First-principles data

formula; symmetry; system; functional; remark; top zone-centre optical mode [cm^-1]
L10 FeNi; P4/mmm; -3% uniaxial strain along [110]; PET-OMat-S (machine-learned potential); without LO-TO splitting; 286